Simulation summary

1. Sc diffusion along the (11-22)[1-100] symmetric tilt grain boundary in hcp Ru: r²SCAN (remark: this method missed its lab check) E_m of the Sc–vacancy complex on Ru sites, ∥ [1-100] 2.66 eV, E_m of the Sc–vacancy complex on Ru sites, ∥ [11-2-3] 2.09 eV